Computed values

Calculations on a two-atom system of uncharged Re and Ir in free space (lowest-energy electronic solution found, vs. two non-interacting atoms) with scalar-relativistic r²SCAN (remark: not checked against measurements; lacks spin-orbit coupling, which matters here) yield a pair interaction energy at an interatomic distance of 1.1 Å of 176.2 eV, a pair interaction energy at an interatomic distance of 1.2 Å of 105.8 eV, a pair interaction energy at an interatomic distance of 1.3 Å of 62.65 eV, a pair interaction energy at an interatomic distance of 1.4 Å of 35.79 eV, a pair interaction energy at an interatomic distance of 1.5 Å of 19.28 eV and a pair interaction energy at an interatomic distance of 1.6 Å of 9.213 eV.

Calculations on a two-atom system of uncharged Lu and Pb in free space (lowest-energy electronic solution found, vs. two non-interacting atoms) with scalar-relativistic Hartree-Fock (remark: not checked against measurements) yield a pair interaction energy at an interatomic distance of 0.45 Å of 7712.7 eV, a pair interaction energy at an interatomic distance of 0.5 Å of 5407.2 eV, a pair interaction energy at an interatomic distance of 0.6 Å of 2759.9 eV, a pair interaction energy at an interatomic distance of 0.7 Å of 1527.6 eV, a pair interaction energy at an interatomic distance of 0.8 Å of 886.0 eV and a pair interaction energy at an interatomic distance of 0.9 Å of 533.8 eV.

Calculations on a two-atom system of uncharged Re and Os in free space (lowest-energy electronic solution found, vs. two non-interacting atoms) with scalar-relativistic PBE0 (remark: not checked against measurements; lacks spin-orbit coupling, which matters here) yield a pair interaction energy at an interatomic distance of 1.1 Å of 170.1 eV, a pair interaction energy at an interatomic distance of 1.2 Å of 101.5 eV, a pair interaction energy at an interatomic distance of 1.3 Å of 59.09 eV, a pair interaction energy at an interatomic distance of 1.4 Å of 33.11 eV, a pair interaction energy at an interatomic distance of 1.5 Å of 17.30 eV and a pair interaction energy at an interatomic distance of 1.6 Å of 7.825 eV.